Calculated properties

* Ga7P2As5 (space group R3m): DFT-HSE06 theoretical band gap 1.68 eV
* Ca3Nb2O8 (calcium niobium oxide) (space group C2/m): DFT-PBEsol lowest optical phonon at the zone centre (negative if imaginary) 56.05 cm⁻¹, mean electronic relative permittivity 3.557, long-wavelength refractive index (mean over directions) 1.886
* In4N2PSb (space group P3m1), (0001)-plane biaxial strain: -2%: DFT-r2SCAN (remark: doubtful: the k-mesh, or the interpolation on it, may be too coarse) lattice constant c 13.47 Å, longest distance from In to its first shell of neighbours 2.727 Å
* Cs2NaIrF6 (space group Fm-3m): WC (remark: doubtful: it includes the strain energy of another functional's geometry) formation energy -2.31 eV/atom